Computed values

formula; space group; system; theory; remark; formation energy [eV per atom]; expt.
indium gallium aluminum arsenide (InGaAlAs3); #43; -; PET-OMAD-S (machine-learned potential); -; -0.30; -
SnGeSiO6; P2; -; PBE; -; -1.87; -
GeNi2Pt2Si3; #6; -; PET-OMat-S (machine-learned potential); -; -0.50; -
strontium hafnium tin oxide (Sr2HfSnO6); #127; -; PBE; doubtful: it includes the strain energy of another functional's geometry; -2.75; -
tungsten aluminum nitride (WAl3N2); #44; -; PBE; -; -0.14; -
intermetallic TiNb3Ru8Al4; #166; -; PET-OMat-S (machine-learned potential); -; -0.66; -
Cd3HgSSeTe2; #156; -; r2SCAN+D3(BJ); doubtful: it includes the strain energy of another functional's geometry; -0.52; -
HfZrNbN3; I4mm; -; r²SCAN; doubtful: it includes the strain energy of another functional's geometry; -1.73; -
ruthenium silicide (RuSi2); #225; -; PBE; -; -0.23; RuSi2 (phase not stated): formation enthalpy -16 kcal/mol (298 K)
Co2NiPtGe2Si2; I4mm; -; PBEsol; -; -0.36; -
CuAu-ordered AlGaN2; #115; -; SevenNet-0 (machine-learned potential); -; -0.99; -
scandium cobalt tin germanide (ScCo6Sn4Ge2); #191; -; PBE; -; -0.24; -
intermetallic AlCu; #221; -; r²SCAN; -; -0.17; AlCu (C2/m): formation enthalpy -9.8 kcal/mol (298 K)
S4Se2Sn3; #164; ordered P-3m1 structure with 33% unlike-atom pairs; PET-MAD-S 1.6+D3(BJ) (machine-learned potential); -; -0.53; -
zinc-blende GaAs; F-43m; -; PBE+SOC; -; -0.36; formation enthalpy -17 kcal/mol (298 K)
N2OSiTi; #9; -; PBEsol; -; -1.72; -
Cl3I3Rb2Sn2; #47; -; LAK; doubtful: it includes the strain energy of another functional's geometry; -1.34; -
I3P3Ti2; #6; -; LDA; doubtful: it includes the strain energy of another functional's geometry; -0.66; -
mercury zinc sulfide (HgZn4S5); #119; -; PBEsol; doubtful: it includes the strain energy of another functional's geometry; -0.70; -
tantalum molybdenum nitride (TaMoN2); #166; -; r²SCAN; -; -0.55; -
BrCu2N; #115; -; PBEsol; -; 0.35; -
cesium potassium hydride (CsKH2); #166; -; PBEsol; -; -0.19; -
NbWSe3Te; P3m1; -; vdW-DF; doubtful: it includes the strain energy of another functional's geometry; -0.44; -
GeRu4Sn3; #146; -; LDA; -; -0.08; -